{"compound": "intermediate of the gas-phase ligand exchange Cu(iPr-amd) + Al(CH3)2Cl → CuCl + Al(iPr-amd)(CH3)2", "system": "singlet, with both the old and the new bonds; iPr-amd: N,N'-diisopropylacetamidinate", "method": "r2SCAN-D4//ωB97X-D3(BJ)", "remark": "not checked against measurements", "enthalpy at 298 K relative to the separated reactants [kJ/mol]": -255.5}
{"compound": "intermediate in the insertion MoO2I2(g) + SiF2(g) → MoO2(SiF2I)I(g)", "system": "on the singlet surface, new bonds made with the old ones still present", "method": "ωB97M-V//ωB97X-D3(BJ)", "remark": "not checked against measurements", "enthalpy at 298 K relative to the separated reactants [kJ/mol]": -65.3}
{"compound": "product complex of the gas-phase reaction Hf(CH3)2Cp2 + SiF(OSiH3)3 → Hf(CH3)Cp2F + Si(CH3)(OSiH3)3", "system": "singlet; second reactant: a molecular model of a fluoride; surface modeled: silica", "method": "r2SCAN-D4//ωB97X-D3(BJ)", "remark": "not checked against measurements", "enthalpy at 298 K relative to the separated reactants [kJ/mol]": -108.3}
{"compound": "the reactant complex of the gas-phase ligand exchange SiH(CH3)3 + BH3 → SiH2(CH3)2 + BH2CH3", "system": "singlet", "method": "r2SCAN-D4//ωB97X-D3(BJ)", "remark": "not checked against measurements", "enthalpy at 298 K relative to the separated reactants [kJ/mol]": -77.1}
{"compound": "the product complex of the gas-phase ligand exchange Ir(acac)(CO)2 + BCl3 → IrCl(CO)2 + BCl2OC(CH3)(CHC(CH3)(O))", "system": "singlet; acac: acetylacetonate", "method": "PBE0-D3(BJ)//ωB97X-D3(BJ)", "remark": "not checked against measurements", "enthalpy at 298 K relative to the separated reactants [kJ/mol]": -131.6}
{"compound": "intermediate formed when In(CH3)3 undergoes gas-phase ligand exchange with AlH(CH3)2 to yield InH(CH3)2 and Al(CH3)3", "system": "on the singlet surface, new bonds made with the old ones still present", "method": "PW6B95-D3(BJ)//ωB97X-D3(BJ)", "remark": "not checked against measurements", "enthalpy at 298 K relative to the separated reactants [kJ/mol]": -104.3}
{"compound": "pre-reaction complex of the gas-phase ligand exchange Al(CH3)2Cl + SiH3N(CH3)2 → Al(N(CH3)2)(CH3)2 + SiH3Cl", "system": "multiplicity: singlet", "method": "PW6B95-D3(BJ)//ωB97X-D3(BJ)", "remark": "not checked against measurements", "enthalpy at 298 K relative to the separated reactants [kJ/mol]": -109.0}
{"compound": "the product complex of the gas-phase reaction SiCl(CH3)3 + Si(OH)3(Si(OH)3) → Si(CH3)3(Si(OH)3) + SiCl(OH)3", "system": "singlet; second reactant: a molecular model of an oxygen vacancy, which is an Si-Si bond; surface modeled: silica", "method": "PBE0-D3(BJ)//ωB97X-D3(BJ)", "remark": "not checked against measurements", "enthalpy at 298 K relative to the separated reactants [kJ/mol]": -43.8}
{"compound": "reactant complex (RC) of Al(CH3)3(g) + cyclo[OSiH2OSiH2](g) → Al(OSiH2OSiH2CH3)(CH3)2(g)", "system": "singlet; second reactant: a molecular model of a siloxane ring of two Si; surface modeled: silica", "method": "PBE0-D3(BJ)//ωB97X-D3(BJ)", "remark": "not checked against measurements", "enthalpy at 298 K relative to the separated reactants [kJ/mol]": -78.8}
{"compound": "reactant-complex minimum on the gas-phase potential energy surface for Si(CH3)3(OCH3) + Si(NH2)(OSiH3)3 → Si(CH3)3(NHSi(OSiH3)3) + CH3OH", "system": "singlet; second reactant: a molecular model of an amino group on oxide; surface modeled: silicon oxynitride", "method": "PW6B95-D3(BJ)//ωB97X-D3(BJ)", "remark": "not checked against measurements", "enthalpy at 298 K relative to the separated reactants [kJ/mol]": -32.7}
{"compound": "product complex of the gas-phase ligand exchange Rh(acac)3 + BH3 → RhH(acac)2 + BH2OC(CH3)(CHC(CH3)(O))", "system": "singlet; acac: acetylacetonate", "method": "r2SCAN-D4//ωB97X-D3(BJ)", "remark": "not checked against measurements", "enthalpy at 298 K relative to the separated reactants [kJ/mol]": -140.6}
{"compound": "reactant complex of the gas-phase abstraction Si(CH3)3(N(CH3)2) + OH → Si(CH3)3(N(CH2)(CH3)) + H2O", "system": "doublet spin state", "method": "PBE0-D3(BJ)//ωB97X-D3(BJ)", "remark": "not checked against measurements", "enthalpy at 298 K relative to the separated reactants [kJ/mol]": -40.3}
{"compound": "the reactant complex of the gas-phase reaction Mo(CO)5 + Si(NH2)(OSiH3)3 → MoH(NHSi(OSiH3)3)(CO)5", "system": "singlet; second reactant: a molecular model of an amino group on oxide; surface modeled: silicon oxynitride", "method": "PBE0-D3(BJ)//ωB97X-D3(BJ)", "remark": "not checked against measurements", "enthalpy at 298 K relative to the separated reactants [kJ/mol]": -122.1}
{"compound": "gas-phase adduct of SiH2Cl2 with N2H4 preceding protonolysis to SiHCl2NHNH2 and H2", "system": "multiplicity: singlet", "method": "PBE0-D3(BJ)//ωB97X-D3(BJ)", "remark": "not checked against measurements", "enthalpy at 298 K relative to the separated reactants [kJ/mol]": -28.9}
{"compound": "gas-phase adduct of SiHCl3 with HN(CH3)2 preceding protonolysis to SiHCl2N(CH3)2 and HCl", "system": "multiplicity: singlet", "method": "PW6B95-D3(BJ)//ωB97X-D3(BJ)", "remark": "not checked against measurements", "enthalpy at 298 K relative to the separated reactants [kJ/mol]": -27.8}
{"compound": "intermediate of the gas-phase reaction RuCp2 + Si(NH2)4 → Ru(NH2)Cp + Si(NH2)3(cyclo[CHCHCHCHCH])", "system": "singlet, with both the old and the new bonds; second reactant: a molecular model of an amino group; surface modeled: silicon nitride", "method": "PBE0-D3(BJ)//ωB97X-D3(BJ)", "remark": "not checked against measurements", "enthalpy at 298 K relative to the separated reactants [kJ/mol]": 177.4}
{"compound": "product complex of the gas-phase silylation Ru(EtCp)(dmpd) + SiH4 → Ru(EtCp)(SiH3) + Hdmpd", "system": "singlet; Hdmpd: 2,4-dimethyl-1,3-pentadiene, dmpd: 2,4-dimethylpentadienyl", "method": "ωB97M-V//ωB97X-D3(BJ)", "remark": "not checked against measurements", "enthalpy at 298 K relative to the separated reactants [kJ/mol]": -69.9}
{"compound": "an intermediate of the gas-phase ligand exchange HfCl4 + BH3 → HfHCl3 + BH2Cl", "system": "singlet, with both the old and the new bonds", "method": "PW6B95-D3(BJ)//ωB97X-D3(BJ)", "remark": "not checked against measurements", "enthalpy at 298 K relative to the separated reactants [kJ/mol]": -83.0}
{"compound": "an intermediate of the gas-phase protolysis CoCp2 + HI → CoCpI + CpH", "system": "doublet, whose only reacting bonds are the old Co-C and the new H-C", "method": "PW6B95-D3(BJ)//ωB97X-D3(BJ)", "remark": "not checked against measurements", "enthalpy at 298 K relative to the separated reactants [kJ/mol]": 60.5}
{"compound": "product complex (PC) for the abstraction RuOF4(g) + SiCl3(g) → RuOF3(g) + SiCl3F(g)", "system": "doublet spin state", "method": "ωB97M-V//ωB97X-D3(BJ)", "remark": "not checked against measurements", "enthalpy at 298 K relative to the separated reactants [kJ/mol]": -411.8}
{"compound": "the reactant complex of the gas-phase reaction HfCp2Cl2 + Si(O)(OSiH3)2 → Hf(OSiCl(OSiH3)2)Cp2Cl", "system": "singlet; second reactant: a molecular model of a silanone, which is an Si=O; surface modeled: silica", "method": "r2SCAN-D4//ωB97X-D3(BJ)", "remark": "not checked against measurements", "enthalpy at 298 K relative to the separated reactants [kJ/mol]": -75.6}
{"compound": "intermediate of the gas-phase ligand exchange Ir(Me-amd)(CO)2 + BH3 → IrH(CO)2 + BH2N(C(CH3)(NCH3))(CH3)", "system": "singlet, with both the old and the new bonds; Me-amd: N,N'-dimethylacetamidinate", "method": "PW6B95-D3(BJ)//ωB97X-D3(BJ)", "remark": "not checked against measurements", "enthalpy at 298 K relative to the separated reactants [kJ/mol]": -228.6}
{"compound": "intermediate formed when MoI4 undergoes gas-phase ligand exchange with Al(CH3)2Cl to yield MoClI3 and Al(CH3)2I", "system": "on the triplet surface, with both reactant-side and product-side bonds", "method": "ωB97M-V//ωB97X-D3(BJ)", "remark": "not checked against measurements", "enthalpy at 298 K relative to the separated reactants [kJ/mol]": -63.9}
{"compound": "intermediate formed when RuF5 undergoes gas-phase ligand exchange with AlCl3 to yield RuClF4 and AlCl2F", "system": "quartet, with both the old and the new bonds, off the path", "method": "PBE0-D3(BJ)//ωB97X-D3(BJ)", "remark": "not checked against measurements; spin-contaminated", "enthalpy at 298 K relative to the separated reactants [kJ/mol]": -194.9}